DFT results

Compound; Space group; System; experiment; Theory; Electron affinity [eV]
GeC₅; P3m1; (112̄0) facet, film thickness 8.3 Å; -; r²SCAN; 4.4
ordered GeS₀.₂Te₀.₈; Cm; (010) facet, film thickness 6.1 Å; -; GGA-PBEsol; 4.3
wurtzite AlN; P6₃mc; (101̄0) facet, film thickness 16.2 Å; AlN (wurtzite, P63mc): electron affinity = 1.9 eV (298 K); GGA-PBEsol; 3.0
InTe; I4/mcm; (101) facet, film thickness 8.1 Å; -; GGA-PBEsol; 4.1
Na₂AgIn₃S₆; C2/m; (010) facet, film thickness 17.0 Å; -; r²SCAN; 3.5
SnO₂; P3₂21; (0001) facet, film thickness 6.4 Å; SnO2 (phase not stated): electron affinity = 4.3 eV (conduction band minimum relative to vacuum); SCAN; 6.7
ZrSSe; P3̄m1; 2D sheet, 2-layer-thick film; -; HSE; 5.0
rutile GeO₂; P4₂/mnm; (001) facet, film thickness 5.8 Å; -; DFT-LDA; 5.8